PBEsol on HSE06 geometries gives Sc on Hf's site next to interstitial H in HfZrO4 (Pc) (polar orthorhombic phase, Hf and Zr in alternate (001) planes, charge +1, spin 1/2, about C1 symmetry, nucleus: Sc with 7 O at 2.05 to 2.32 Å and 1 H at 2.28 Å, part of the defect, 2.15 Å from the atom with the most spin) (remark: not checked against measurements) an eQV_zz/h at the ⁴⁵Sc nucleus of -16.4 MHz. hybrid DFT (HSE06) gives the scandium–silicon complex (Sc_Hf–Si_Hf) in monoclinic hafnium oxide (charge 0, spin 1/2, about C1 symmetry, nucleus: Sc with 6 O at 2.05 to 2.27 Å, part of the defect, 3.04 Å from the atom with the most spin) (remark: not checked against measurements; a lower, rearranged state exists) an eQV_zz/h at the ⁴⁵Sc nucleus of -34.0 MHz and an EFG asymmetry parameter η of 0.43.